| crystal | space group | case | functional | remark | result |
|---|---|---|---|---|---|
| Sr2Ni4Ga3Sn | C222, No. 21 | Fe_Ni center (site 2 of 3), 1 in 12 | PET-OMat-S (machine-learned potential) | - | substitution energy 0.9 eV |
| ZrTi3NbN5 | R3m, No. 160 | Va_N[0] center (site 2 of 5), 40-atom cell | PBEsol | - | density of electronic states g(E) within roughly 0.4 eV on either side of the Fermi level 0.403 states/eV per atom |
| NaAlSi | P4/nmm, No. 129 | Va_Na[0] center, 24-atom cell | r2SCAN | - | average outward displacement of the defect's nearest neighbors -0.046 Å; maximum atomic displacement in the host lattice 0.112 Å |
| Ti4Pt3NiGe4 | Amm2 | neutral Ge vacancy (next to 1 Ni, 3 Pt and 6 Ti), 24-atom cell, from the pure elements | r²SCAN+rVV10 | - | formation energy 4.3 eV |
| ZrMo2ReS8 | Pmm2, No. 25 | Fe_Mo center (site 2 of 2), 1 in 4 | rVV10 | - | substitution energy 1.3 eV |
| ordered Hf0.6Ti0.4N | I4/mmm, No. 139 | (110) surface plane, 8.8 Å film | mBEEF | - | work function 2.2 eV |
| Au8Ag2InGa | C2/m, No. 12 | - | r2SCAN | - | average distance between Ga and its 12 nearest neighbours 2.891 Å; average distance between In and its 12 nearest neighbours 2.929 Å |
| Cu5Al4 | I4/mmm, No. 139 | - | BEEF-vdW | - | density of electronic states g(E) within roughly 0.4 eV on either side of the Fermi level 0.307 states/eV per atom |
| Ga2SnTe | I-42d, No. 122 | (110) surface plane, 10.9 Å film | r2SCAN | - | IP 4.6 eV |
| Nb2GaN | P6_3/mmc, No. 194 | (11-20) surface plane, 7.8 Å film | r2SCAN | doubtful: it includes the strain energy of another functional's geometry | surface energy σ 1.9 J/m² |
| ZrTi5 | P-62m, No. 189 | (10-10) surface plane, 4.4 Å film | r2SCAN | - | work function 3.4 eV |
| Ni5Al3 | Cmmm, No. 65 | Ag_Ni center (next to 6 Al and 7 Ni), 1 in 20 | PET-OMat-S (machine-learned potential) | - | substitution energy 1.5 eV |
| Ir3InB | R-3m | Tl substituting for In, 1 in 7 | GAM | doubtful: it includes the strain energy of another functional's geometry | substitution energy 1.7 eV |
| Sc4HfNi5 | P4/mmm, No. 123 | - | PBEsol | - | average volume per atom 15 A^3/atom |
| Rb2NaLiTe2 | P-4m2, No. 115 | Sb_Te center, 1 in 8 | r2SCAN | - | total spin magnetic moment of the cell 0.998 μ_B; maximum atom-resolved spin moment 0.293 μ_B |
| Ti3Ga2N | P4132 | neutral N vacancy, 24-atom cell, from the pure elements | PBEsol | - | formation energy 4.4 eV |
| Ni2GaS3 | Cc, No. 9 | - | r2SCAN | - | average volume per atom 17 A^3/atom |
| NiCu3 | - | (001) surface slab, about 13 Å thick ({10-10} on the underlying hexagonal axes), with In for the outermost Cu | PBEsol | - | density of electronic states g(E) within roughly 0.2 eV on either side of the Fermi level 0.493 states/eV per atom |
| HfZr2O | C2/c, No. 15 | - | PBEsol | - | average volume per atom 17 A^3/atom |
| CaTaNO2 | I4/mcm, No. 140 | (100) surface plane, 5.4 Å film | HSE06 | - | surface energy σ 1.1 J/m² |
| SnSi3C2Ge2 | Pm, No. 6 | Va_Si[0] center (site 6 of 6), 32-atom cell | r2SCAN | - | average outward displacement of the defect's nearest neighbors 0.205 Å; maximum atomic displacement in the host lattice 0.646 Å |
| WRh3 | P63/mmc | Sr substituting for Rh, 16.7% Sr | AM05 | - | density of electronic states g(E) within roughly 0.4 eV on either side of the Fermi level 0.718 states/eV per atom |
| ZrTe | P4/nmm, No. 129 | - | LDA | - | theoretical energy gap 0.0 eV |
| Sc2Au4ZnGa | R-3m, No. 166 | (11-20) surface plane, 11.5 Å film | HISS | - | theoretical energy gap 0.0 eV |